Simulation summary

With RPBE//rev-vdW-DF2, we obtain for AlH3(N(CH3)3) adsorbed on Ni(111) (remark: the same calculation in rev-vdW-DF2 missed its lab check on binding energies) a G_ads (harmonic), 10 Pa, 200 °C of -0.47 eV, a G_ads (harmonic), 10 Pa, 300 °C of -0.21 eV and a G_ads (harmonic), 10 Pa, 400 °C of 0.05 eV.
Calculations on NiSi (#62) (MnP-type structure, axes b < a < c, in compression along [001], other stresses relaxed) with DFT-r2SCAN yield a volumetric strain (expansion positive) under 0.8% compressive strain of -0.3 %, a volumetric strain (expansion positive) under 2% compressive strain of -0.8 %, a volumetric strain (expansion positive) under 4% compressive strain of -1.6 %, a volumetric strain (expansion positive) under 6% compressive strain of -2.4 %, a volumetric strain (expansion positive) under 8% compressive strain of -2.9 % and a volumetric strain (expansion positive) under 9% compressive strain of -3.2 %.
With DFT-HSE06, we obtain for Fe on Si's site in 3C-SiC (F-43m) (charge +1, 1 unpaired electron) (remark: from a small supercell, whose images affect the defect strongly) a separation between the iron atom and each of its 4 nearest carbon atoms of 1.89 Å and a Fe–C stretching force constant for the 4 nearest C neighbors of 8.4 eV/Å².
With r2SCAN molecular dynamics, we obtain for the recoil ejection of Al from the surface of bare α-Al2O3(0001) (kick 25° from the outward normal at a random open azimuth to the Al atom, which has 3 Al-O bonds to the surface and is outermost, 1.37 nm² cell at 0 K, one trajectory after a recoil of 18.42 eV) a potential energy gained by the system at time 5.58 fs of 1.94 eV, a potential energy gained by the system at time 10.81 fs of 5.19 eV, a potential energy gained by the system at time 16.75 fs of 7.98 eV, a potential energy gained by the system at time 23.59 fs of 10.05 eV, a potential energy gained by the system at time 31.2 fs of 11.64 eV and a potential energy gained by the system at time 41.18 fs of 12.96 eV.
Calculations on the gas-phase ion-pair formation e⁻ + SiEt(OMe)3 → Si(OMe)3⁺ + C2H5⁻ + e⁻ with r2SCAN-D4//ωB97X-D3(BJ) (remark: not checked against measurements) yield a reaction threshold energy from thermochemistry at 0 K of 10.24 eV.
Calculations on SiBrCH3/t-WSi2(112) (Si-terminated) with rev-vdW-DF2 yield a minimum Si-Si bond length between adsorbate and surface of 2.28 Å, a smallest bond length between Si of the adsorbate and W of the surface of 2.58 Å, a C-H bond length of the adsorbed species of 1.10 Å, a C-Si bond length of the adsorbed species of 1.88 Å and a Si-Br bond length of the adsorbed species of 2.29 Å.
Calculations on platinum at an interstitial site (Pt(i)) in α-quartz SiO2 (#154) (net spin 0 μB at charge 0 and 1 μB at charge -1) with DFT-HSE06 (remark: one charge is never the lowest (negative U); one vibration describes it poorly; from an extrapolated curve; such barriers missed their lab check, and real ones can be far lower) yield a non-radiative electron-capture barrier by Marcus theory, starting from charge state 0 of 0.06 eV and a Marcus-theory energy barrier to hole capture, initial charge -1 of 2.26 eV.
With PBEsol on r2SCAN+rVV10 geometries, we obtain for a 180° domain wall on (100) in tetragonal PbTiO3 containing a Pb vacancy (with a and b clamped to SrTiO3, charge -2, defect at (0, 0, 0) of the non-polar parent's cell, one defect per 65 Å² of wall, wall moving held flat) (remark: not checked against measurements; uncorrected for its images' field, which can attract the wall) an easier-direction activation barrier for a domain-wall step across the defect of 0.248 eV, an E_a for the wall step through the defect, harder direction of 0.361 eV, an overall energy barrier for the domain wall to pass the defect, easier direction of 0.492 eV and an E_a for domain-wall motion past the defect (overall, hard direction) of 0.493 eV.
With r2SCAN-D4//ωB97X-D3(BJ), we obtain for the gas-phase DEA reaction e⁻ + FeF → Fe + F⁻ (remark: not checked against measurements; a ground state's spin is unsure) a reaction threshold energy from thermochemistry at 0 K of 1.77 eV.
With PBEsol ΔSCF on r2SCAN+rVV10 geometries, we obtain for a surface Hf atom (bonded to 6 O; 0.9 Å below the adsorbate-free surface's top heavy atom) beside reacted acetylacetone (enol) (split into C5H7O2 (on Hf) and H (on O)) on clean m-HfO2(001) (coverage 0.95 per nm²) (remark: its lab check passed, but had no case like this; the surface is metastable, as it has a lower form; other products may be lower; less sure for a transition metal in a compound) a ΔBE(Hf 4f7/2) vs. the substrate peak of -0.07 eV.
Calculations on an O atom (bonded to 1 Ga and 3 Zn; 3.05 Å from the defect) at an O vacancy holding one H (charge +1; as H on metal; the missing O was bonded to 2 In and 1 Zn; nearest metals Zn at 1.8 Å, In at 2.1 Å, In at 2.1 Å, Ga at 3.3 Å and Zn at 3.5 Å) in amorphous InGaZnO4 (cooled at 3 K/ps) with LAK on r2SCAN geometries (remark: such values missed their lab check; a learned potential made the glass) yield a C_Q(¹⁷O) of -2.23 MHz.
With PBEsol ΔSCF on HSE06 geometries, we obtain for an O atom (bonded to 3 Hf at 1.97 to 2.09 Å; 3.8 Å from the defect's centre; 3.2 Å into the amorphous HfO2 from the interface) at an O vacancy (charge +1; spin moment 1 μB; 5.5 Å into the amorphous HfO2 from the interface) in a stack of amorphous HfO2 on amorphous SiO2 (remark: atoms' shifts narrowly missed their lab check; one small model of the interface) an O 1s initial-state shift with respect to the average binding energy in the interior of the amorphous HfO2 without the defect of -0.07 eV and a final-state relaxation component of the oxygen 1s photoemission shift from the average line inside the amorphous HfO2 before the defect is introduced of 0.03 eV.